Simulation summary

| compound | symmetry | system | functional | remark | result |
|---|---|---|---|---|---|
| Pt3Ti3Sc2Y | Amm2 | - | HSE | - | density of states within about 0.4 eV of the Fermi energy 0.529 states/eV per atom |
| Sc3Y5As4P4 | C2/m | - | N12-SX | - | theoretical band gap 0.0 eV |
| BiSnAu | P3m1 | - | PET-OMat-S (machine-learned potential) | - | V/N 28 Å^3/atom |
| GaZnNb | P4/nmm | - | r²SCAN | - | heat of formation -0.3 eV/atom |
| InGa3Al2P6 | Pmm2 | - | GGA-PBEsol | - | K_0 82 GPa |
| Ru2OsFeK4O12 | R3m | - | GGA-PBEsol | doubtful | heat of formation -1.3 eV/atom |
| ScRh2PtB | P2/m | Ag substituting for Pt, 1 in 6 | PET-OMAD-S (machine-learned potential) | - | ΔE_sub 1.7 eV |
| Zr5HfB3N2 | Cm | - | PET-OMat-S (machine-learned potential) | - | V/N 15 Å^3/atom |
| Au4In7Bi | P-43m | - | r2SCAN+rVV10 | - | density of states within about 0.4 eV of the Fermi energy 0.322 states/eV per atom |
| RbMgBi | P4/nmm | (100) surface, 12.4 Å film | HSE | - | mean distance to the closest neighbouring atom 3.187 Å; geometric slab thickness excluding atomic radii 10.29 Å; minimum interatomic distance 2.842 Å |
| ordered Hf0.25Ti0.75O2 | Immm | N incorporated on the O sublattice (N_O) (site 2 of 3), sublattice concentration 1/32 | r²SCAN | - | lattice parameter a 6.061 Å; unit cell dimension b 6.548 Å; cell length c 6.663 Å; mean dopant–neighbour distance over the 3 closest atoms 2.059 Å; relative change in volume per atom 0.736 % |
| Cr4AuGaC2 | P-6m2 | (11-20) surface, 5.7 Å film | r²SCAN | - | density of states within about 0.2 eV of the Fermi energy 0.458 states/eV per atom; spin polarisation of the electronic states near the Fermi level 42.57 %; largest atomic spin magnetic moment 2.878 μB |
| W3Ta2S9Se | R3m | neutral W vacancy (V_W) (site 3 of 3), 45 atoms per supercell, pure elements as reference | r2SCAN+rVV10+SOC | doubtful: it includes the strain energy of another functional's geometry | E_form 5.5 eV |
| ordered TaW4.5Mo0.5 | - | (10-10)-oriented slab, slab thickness ca. 8 Å, Miller indices {211} in the underlying cubic lattice, Co substitution at the outermost W positions | HSE | doubtful | vacuum work function 4.1 eV |
| CdZn3Pt4La3 | Cm | - | PET-OMAD-S (machine-learned potential) | - | heat of formation -0.8 eV/atom |
| Al5Ga2N7 | C2/m | - | GGA-PBEsol | - | Debye temperature derived from elastic moduli 999.9 K |
| Al3Ga3As2Sb4 | Pmm2 | neutral Al vacancy (V_Al) (next to 2 As and 2 Sb), 24 atoms per supercell, pure elements as reference | GGA-PBEsol | doubtful | E_form 2.3 eV |
| Ru2V3 (110) | P4/mmm | 4.2 Å slab | HSE | - | theoretical band gap 0.0 eV |
| Nb3S4 | P6_3/m | Sb incorporated on the Nb sublattice (Sb_Nb), sublattice concentration 1/12 | r2SCAN+SOC | - | density of states within about 0.4 eV of the Fermi energy 0.276 states/eV per atom |
| Zn2Ag2Sr | P4/nmm | - | HSE | - | theoretical band gap 0.0 eV |
| ordered Hf0.5Zr0.5S2 | C2/c | two-dimensional crystal, 2 ML | HISS+SOC | - | theoretical band gap 2.3 eV |
| Cu5Ni2Co3 | P3m1 | - | GGA-PBEsol | - | heat of formation 0.0 eV/atom |
| Ga2Ni2RuFeMn2 | P-4m2 | - | HISS | - | theoretical band gap 0.0 eV |
| Sn6Cu3AuCo2 (11-20) | P312 | 7.0 Å slab | GGA-PBEsol | - | density of states within about 0.2 eV of the Fermi energy 0.503 states/eV per atom |
| Y3Pd2 | P4/mbm | neutral Pd-on-Y antisite (4-fold site), 30-atom cell, Pd-rich | MS-B86bl | doubtful: it includes the strain energy of another functional's geometry | E_form -2.1 eV |
| XA-type CoFe2Si (110) | - | 7.8 Å slab | BEEF-vdW | doubtful | density of states within about 0.2 eV of the Fermi energy 0.727 states/eV per atom; spin polarisation of the electronic states near the Fermi level -22.47 % |
| Ga3In3SeTe5 | Cm | two-dimensional crystal, 2 ML | HSE06+D3 | doubtful | IP 5.4 eV |
| ZnTa2Ti2 (010) | Fmmm | 4.3 Å slab | GGA-PBEsol | - | vacuum work function 4.3 eV |
| Hf2SnGeO8 | C2/m | neutral Hf vacancy, 36-atom cell, from the pure elements | LAK | doubtful: it includes the strain energy of another functional's geometry | E_form 17.4 eV |
| ZrRu3C | Pm-3m | Na substituting for Zr, 1 in 8 | HSE | - | ΔE_sub 4.0 eV |
| Cu2Ce2O2TeS | Imma | - | HSE | - | net magnetization 0.2 μB per atom |
| Ti3PdAl2 | Cmmm | - | r²SCAN | - | density of states within about 0.2 eV of the Fermi energy 0.863 states/eV per atom |